With r2SCAN ΔSCF on r2SCAN+rVV10 geometries, we obtain for a Cl atom (in Cl3Ti; bonded to Ti; accepting an H bond from O; Cl-Ti 2.34 Å) of the adsorbed product of the step O-H* + TiCl4 → O-TiCl3* + HCl on hydroxylated α-Al2O3(0001) surface with 15.3 bridging OH groups per nm² (θ = 0.73 nm⁻²) (remark: its lab check passed, but had no case like this; the product may have lower forms) a core-level Cl 2p3/2 binding energy (from the vacuum level of the adsorbate-free surface, calibrated to one measured line) of 202.03 eV.

With transition-state theory on optB88-vdW//r2SCAN+rVV10 (no better than guessing on published processes), we obtain for the initial uptake of HfCl4 after the inhibitor iodoethane (100 Pa; a full layer wherever it stays) on bare W(110) versus amorphous Si3N4 with 4.3 NH2 and 4.3 NH per nm² (precursor at 10 Pa) (remark: r2SCAN+rVV10 missed its lab check on sticking probabilities; first steps on ideal surfaces, not a film's selectivity; one patch of a glass that a learned potential made; the limits are for a further step that takes 1 s or no time; the slab has a lower form; this approach missed its lab check on selectivity; uptake on Si3N4 may be too high; uptake on W(110) is rough) a lower limit of log10 of the uptake rate on W(110) over that on Si3N4 (150 °C) of -14.9, a lower limit of log10 of the uptake rate on W(110) over that on Si3N4 (250 °C) of -15.5, a lower limit of log10 of the uptake rate on W(110) over that on Si3N4 (350 °C) of -15.8, a upper limit of log10 of the uptake rate on W(110) over that on Si3N4 (150 °C) of -2.0, a upper limit of log10 of the uptake rate on W(110) over that on Si3N4 (250 °C) of -2.5 and a upper limit of log10 of the uptake rate on W(110) over that on Si3N4 (350 °C) of -2.7.